formula & space group & system & functional & remark & result \\
\hline
zinc-blende cadmium selenide & - & (110) biaxial strain, ε = +2% & PBEsol & - & energy relative to the unstrained cell 5.019 meV/atom; mean in-plane stress, positive in tension 1.560 GPa \\
α-calcium fluoride & - & sheared by +1.12% between the [110] and [001] axes & PBEsol & - & energy relative to the unstrained cell 0.171 meV/atom; shear stress 0.368 GPa \\
baddeleyite titanium dioxide & - & sheared by +3% between the [100] and [010] axes & LDA & - & energy relative to the unstrained cell 4.009 meV/atom; shear stress 4.612 GPa \\
YZnPO & R-3m & +4.5% shear strain between [1-100] and [11-20] & r2SCAN+rVV10 & - & energy relative to the unstrained cell 6.597 meV/atom; shear stress 2.883 GPa \\
Y2IrSi & Amm2 & -1% uniaxial strain along [001] & PET-OMat-S (machine-learned potential) & - & energy relative to the unstrained cell 0.471 meV/atom; uniaxial stress, positive in tension -0.674 GPa \\
antifluorite lithium oxide & - & (110) biaxial strain, ε = +1.6% & r2SCAN & - & energy relative to the unstrained cell 2.526 meV/atom; mean in-plane stress, positive in tension 3.084 GPa \\
NaZn2GaO4 & I-42m & +2% biaxial strain in the (110) plane & CHGNet 0.3.0 (machine-learned potential) & - & energy relative to the unstrained cell 4.109 meV/atom; mean in-plane stress, positive in tension 2.516 GPa \\
KHS & P21/m & +1.2% biaxial strain in the (001) plane & PBEsol+D3 & - & energy relative to the unstrained cell 0.610 meV/atom; mean in-plane stress, positive in tension 0.457 GPa \\
HgZn$_4$Te$_5$ & R3m, rhombohedral & -1.5% uniaxial strain parallel to [1$\bar{1}$00] & r2SCAN+D4 & - & energy relative to the unstrained cell 1.242 meV/atom; uniaxial stress, positive in tension -0.891 GPa \\
Ge$_2$STe$_3$ & Cm, monoclinic & (001) biaxial strain, ε = +0.8% & r2SCAN+D3(BJ) & doubtful: a label or description may not fit the structure that was computed & energy relative to the unstrained cell 0.621 meV/atom; mean in-plane stress, positive in tension 0.390 GPa \\
NaMg$_2$AlS$_4$ & I$\bar{4}$2m, tetragonal & (100) biaxial strain, ε = +2.4% & r2SCAN+D3(BJ) & - & energy relative to the unstrained cell 5.052 meV/atom; mean in-plane stress, positive in tension 1.478 GPa \\
Zn2CdHgS3Se & Amm2 & +1.5% biaxial strain in the (100) plane & r2SCAN & - & energy relative to the unstrained cell 3.649 meV/atom; mean in-plane stress, positive in tension 1.668 GPa \\
alpha-boron & R$\bar{3}$m, rhombohedral & +1.5% uniaxial strain parallel to [11$\bar{2}$0] & r2SCAN & - & energy relative to the unstrained cell 2.036 meV/atom; uniaxial stress, positive in tension 5.824 GPa \\
Sr$_2$ZnTe$_2$F$_2$ & P$\bar{4}$m2, tetragonal & (100) biaxial strain, ε = +3.6% & PBEsol & - & energy relative to the unstrained cell 17.80 meV/atom; mean in-plane stress, positive in tension 3.234 GPa \\
HgZn$_3$STe$_3$ & P3m1, trigonal & (10$\bar{1}$0) biaxial strain, ε = +2.4% & PBEsol & - & energy relative to the unstrained cell 8.133 meV/atom; mean in-plane stress, positive in tension 2.004 GPa \\
AgF2 & P21/c & +1% biaxial strain in the (001) plane, other dimensions held & PET-OMat-S (machine-learned potential) & - & energy relative to the unstrained cell 0.837 meV/atom; mean in-plane stress, positive in tension 0.801 GPa \\